Computed values

C (space group Fd$\bar{3}$m), extrinsic SF on (111), repeated every 51 Å / TASK on r2SCAN geometries (remark: not checked against measurements) / calculated reference band gap, defect-free bulk: 4.326 eV